First-principles data

- SrHg2F6 in Immm, #71: r2SCAN meta-GGA theoretical density 7.48 g cm⁻³, ΔE vs. competing phases 7 meV per atom, crystal binding energy relative to isolated atoms 3.35 eV atom⁻¹
- SrIr2Ge2 in I4/mmm, #139: r2SCAN meta-GGA theoretical density 10.77 g cm⁻³, ΔE vs. competing phases -108 meV per atom, crystal binding energy relative to isolated atoms 5.48 eV atom⁻¹, D(EF) 0.23 per eV per atom
- scheelite-type BaMoO4: r2SCAN meta-GGA theoretical density 4.91 g cm⁻³, ΔE vs. competing phases -116 meV per atom, crystal binding energy relative to isolated atoms 5.93 eV atom⁻¹ [expt.: density = 4.975 g/cm³ (298 K)]
- Sm2O3 in Cmc21: r2SCAN meta-GGA theoretical density 7.69 g cm⁻³, ΔE vs. competing phases 33 meV per atom [expt.: Sm2O3 (phase not stated): density = 7.43 g/cm³ (approximate)]
- CaYbNi4 in F-43m: r²SCAN+rVV10 theoretical density 8.48 g cm⁻³, ΔE vs. competing phases 12 meV per atom, crystal binding energy relative to isolated atoms 4.23 eV atom⁻¹, D(EF) 1.10 per eV per atom
- NaBaAl4O6N in P63mc: r2SCAN meta-GGA theoretical density 3.88 g cm⁻³, crystal binding energy relative to isolated atoms 5.92 eV atom⁻¹
- Y2O2Te in P-3m1, #164: r2SCAN meta-GGA theoretical density 5.89 g cm⁻³, ΔE vs. competing phases 88 meV per atom, crystal binding energy relative to isolated atoms 6.41 eV atom⁻¹
- CrB-type LuGa: DFT (PBE) theoretical density 9.06 g cm⁻³, ΔE vs. competing phases -39 meV per atom, crystal binding energy relative to isolated atoms 3.99 eV atom⁻¹, D(EF) 0.75 per eV per atom
- Sr3Sn4Se7 in P1, #1: r2SCAN meta-GGA theoretical density 5.11 g cm⁻³, ΔE vs. competing phases 33 meV per atom, crystal binding energy relative to isolated atoms 3.83 eV atom⁻¹
- C16 Zr2Fe: DFT (PBE) theoretical density 7.06 g cm⁻³, ΔE vs. competing phases 10 meV per atom, crystal binding energy relative to isolated atoms 5.92 eV atom⁻¹, D(EF) 0.95 per eV per atom
- Ba2ZnO2Te in P4/mmm, #123: r2SCAN meta-GGA theoretical density 6.22 g cm⁻³, crystal binding energy relative to isolated atoms 4.38 eV atom⁻¹
- BaRu2AsP in P4/mmm, #123: r2SCAN meta-GGA theoretical density 7.14 g cm⁻³, crystal binding energy relative to isolated atoms 5.12 eV atom⁻¹, D(EF) 0.34 per eV per atom